DFT results

Q: What does r2SCAN+rVV10 give for the reaction PH2C(CH3)3(g) → PHC(CH3)3* + H* (dissociative adsorption; PHC(CH3)3 goes to the In atom and H to the P atom) at the two atoms of one dimer (bare In and bare P) on bare InP(001)(2×4) mixed-dimer surface (A = 2.77 nm² per surface cell)?
A: The P-In distance at the transition state (a bond that the reaction forms) is 2.58 Å, the H-P distance at the transition state (a bond that the reaction forms) is 1.72 Å, the P-H distance at the transition state (a bond that the reaction breaks) is 1.76 Å and the lower bound on the transition state's imaginary frequency is 929 cm-1.